Calculated properties

* rutile TiO2, Al-on-Ti substitution (AlTi), charge +1, spin 1, about Cs symmetry, nucleus: Ti with 6 O at 1.83 to 2.15 Å, 2.15 Å from the atom with the most spin: HSE06 principal ⁴⁷Ti hyperfine value (smallest in size) 2.91 MHz, principal ⁴⁷Ti hyperfine value (middle in size) 3.09 MHz, principal ⁴⁷Ti hyperfine value (largest in size) 3.19 MHz, core-polarization part of the isotropic ⁴⁷Ti hyperfine coupling -0.80 MHz